Calculated properties

PBE gives trigonal Co₃ZnSi₅ (P3m1) (under biaxial strain of +3.6% in the (0001) plane) an avg. in-plane stress (+ = tension) of 7.352 GPa.
PET-OMat-S (machine-learned potential) gives B1 ZnTe an arithmetic mean of the Voigt and Reuss shear moduli of 27.15 GPa, a modulus of elasticity (Hill average) of 70.17 GPa, a single-crystal elastic constant C11 of 103.5 GPa, a single-crystal elastic constant C12 of 32.73 GPa, a single-crystal elastic constant C44 of 22.70 GPa and a ν_VRH of 0.292. In the lab, ZnTe (F-43m) shows a shear modulus of 23.5 GPa, a Young's modulus of 61.1 GPa and a Poisson's ratio of 0.31.
PBEsol gives rhombohedral Al₂InGaS₆ (R3) (at 6 gigapascals) a calculated lowest direct band-gap energy E_dir of 1.868 eV.
HSE06@PBE predicts that tetragonal SrBaHf₂O₆ (P4/mmm) has a calculated band gap of 5.4 eV.
WC predicts that cubic Ba₂ZrSnO₆ (Fm3̄m) has an electron effective mass m* of 0.44 mₑ.
PBEsol gives KCr3O8 (C2/m) a net magnetic moment μ of 0.2 Bohr magnetons per atom.
PBE gives monoclinic YGa₄AlN₆ (Cm) a bulk modulus B of 160 GPa.
SevenNet-0 (machine-learned potential) predicts that orthorhombic ordered Sn₀.₅Si₀.₅O₂ (Pnc2) (remark: doubtful: it relaxed to a cell whose proportions differ from the given one's by over 8%) has a bulk modulus B of 128 GPa.